{"compound": "HfP2Se7", "space_group": "Fdd2", "method": "r²SCAN+rVV10", "magnetic moment per atom [μ_B/atom]": 0.00}
{"compound": "CoMnO2(BO3)", "space_group": "P2_1/c", "method": "r2SCAN", "magnetic moment per atom [μ_B/atom]": 0.00}